First-principles data

formula	symmetry	case	method	remark	result
Fe4SiGe3	Im-3m	-	GGA-PBEsol	-	G_VRH 73.37 GPa; Hill-averaged Young's modulus 198.2 GPa; ω_max(Γ) of the simulation cell 324.2 1/cm; enthalpy of mixing ΔH_mix from the Pm-3m end members FeSi and FeGe 27.25 meV/atom; ν_VRH 0.351; polycrystalline longitudinal sound velocity 6.078 km s⁻¹
Sn2TiSr2BaO9	P3m1	-	rigid-ion Morse (force field)	-	volume per atom 13.2 Å³/atom
Rb2TeS2	Cmc21	-	MS2	doubtful: it includes the strain energy of another functional's geometry	formation energy from the elements -0.95 eV atom⁻¹
SnVS2Se2	P-3m1	+2% (0001) biaxial strain	HSE06+D3(BJ)	doubtful	calculated E_gap 0.51 eV